Zr₂VAl₃ (11-20) surface (R-3m) by PBEsol => workfunction 4.22 eV
Gd4Cu2O (I4/mmm), (101) surface by r2SCAN => workfunction 2.41 eV
SrRh₂P₄ (110) surface (I4/mmm) by r2SCAN => workfunction 3.20 eV
rock-salt InAs (Fm-3m), (100) surface by r2SCAN => workfunction 4.70 eV; vs experimental value: InAs (zincblende, F-43m): work function = 4.55 eV
KRhGa2 (P4/nmm), (001) surface by r²SCAN+rVV10 => workfunction 2.57 eV
CaAl₃ (010) surface (Cmcm) by r2SCAN => workfunction 3.19 eV
Tc3Co (P63/mmc), (0001) surface, no spin by r2SCAN => workfunction 4.75 eV
Cs2AuH2 (Cmce), (510) surface by r²SCAN+rVV10 => workfunction 1.96 eV
Sc₄Ru₇As₆ (211) surface (Im-3m) by r2SCAN => workfunction 4.12 eV
NaFePt₂ (010) surface (Pnma) by r2SCAN => workfunction 3.60 eV
Lu2NiSn6 (Cmmm), (151) surface, no spin by r2SCAN => workfunction 4.24 eV
Mg₇Pt₂₃Au₄ (010) surface (Cmmm) by r2SCAN => workfunction 5.48 eV
Nb₄C₂SeCl₂ (0001) surface (R3m) by r²SCAN+rVV10 => workfunction 4.31 eV
Zr₅Ir₃C (11-22) surface (P6₃/mcm) by r2SCAN => workfunction 3.72 eV
Zr₅AgIn₂ (001) surface (I4/mcm) by r2SCAN => workfunction 3.70 eV
TiAl2 (Immm), (013) surface by r2SCAN => workfunction 4.20 eV
RuIrTe₄ (001) surface (P2₁/c) by r²SCAN+rVV10 => workfunction 4.57 eV
NaY₂Te₄ (0001) surface (R-3m) by r²SCAN+rVV10 => workfunction 6.37 eV
Ho3Pt2 (R-3), (3-1-21) surface by r2SCAN => workfunction 3.34 eV
YRh3 (R-3m), (0001) surface by r2SCAN => workfunction 2.95 eV
Sc4ZrN5 (Cmmm), (100) surface by r2SCAN => workfunction 2.38 eV
Ni₂IrGa₃ (10-12) surface (P-3m1), NSP calculation by r2SCAN => workfunction 4.85 eV
Y₄RhSe₃ (100) surface (I-43m) by r2SCAN => workfunction 3.14 eV
MnNiRh₂Ga₂ (110) surface (Immm) by r2SCAN => workfunction 4.23 eV
TbCo2P (Pnma), (021) surface, no spin by r2SCAN => workfunction 3.36 eV
hafnium dinitride (HfN₂) (I4/mcm), (114) face by r2SCAN => workfunction 4.00 eV
LuPa3N4 (P4/nmm), (110) surface by r2SCAN => workfunction 2.32 eV
AuReN₂ (100) surface (P4₂/mmc) by r2SCAN => workfunction 5.21 eV
Ba₃Ca₂Ge₃ (023) surface (Cmcm) by r2SCAN => workfunction 2.24 eV
TmHfN₂ (10-14) surface (R-3m) by r2SCAN => workfunction 1.66 eV
Fe2C (Pnnm), (110) surface by r2SCAN => workfunction 4.15 eV
LuCo₂B₂ (116) surface (I4/mmm), NSP calculation by r2SCAN => workfunction 3.79 eV